Simulation summary

## Cd-doped AlAs (F-43m, 6.25% of Al sites substituted, 1.4×10²¹ cm⁻³), periodically repeated neutral dopants, lattice constants fixed at the undoped r2SCAN values, no SOC
HSE06 on r²SCAN geometries results
remark: not checked against measurements
ΔE on doping of the lowest split VBM level: -0.582 eV
spectral weight in the lowest-energy level arising from valence band edge splitting: 13 %
shift caused by doping in the second lowest of the levels split from the top of the valence band: 0.210 eV
spectral weight w of the second-lowest-lying state split from the VB edge: 83 %

## Bi-doped 4H-SiC (P6₃mc, 0.781% of C sites substituted, 3.8×10²⁰ cm⁻³), uncharged dopants in a regular array, each on a hexagonal site next to 4 silicon atoms, r2SCAN lattice as before doping, 3m symmetry at the dopant, SOC ignored
LAK on r²SCAN geometries results
remark: not checked against measurements; another form is close in energy, and other methods may prefer it; its carriers are neither clearly free nor bound
energy of the lowest majority-spin VBM-derived level relative to the undoped VBM: -0.063 eV
spectral weight of the lowest level of the split valence band edge (majority spin): 78 %
doping-induced valence-band-edge shift ΔEv for the second-lowest split component (majority spin): 0.594 eV
2nd-lowest Ev sublevel spectral weight (majority spin): 14 %

## S-doped In2O3 (Ia-3, 4.17% of O sites substituted, 1.9×10²¹ cm⁻³), periodically repeated neutral dopants, lattice constants fixed at the undoped r2SCAN values, no SOC
LAK on r²SCAN geometries results
remark: not checked against measurements
ΔE on doping of the lowest split VBM level: -0.148 eV
spectral weight in the lowest-energy level arising from valence band edge splitting: 14 %
shift caused by doping in the second lowest of the levels split from the top of the valence band: -0.013 eV
spectral weight w of the second-lowest-lying state split from the VB edge: 68 %
doping-induced shift of the third-lowest level into which the valence band edge splits: 0.385 eV
spectral weight of the third-lowest component of the split valence band edge: 10 %

## O-doped Si3Ge (P-4m2, 6.25% of Ge sites substituted, 7.5×10²⁰ cm⁻³), ordered alloy, periodic array of neutral dopants, at the undoped r2SCAN lattice, site symmetry mm2, no spin-orbit coupling
LAK on r²SCAN geometries results
remark: not checked against measurements
ΔE on doping of the lowest split VBM level: -0.173 eV
spectral weight in the lowest-energy level arising from valence band edge splitting: 74 %
shift caused by doping in the second lowest of the levels split from the top of the valence band: 0.776 eV
spectral weight w of the second-lowest-lying state split from the VB edge: 17 %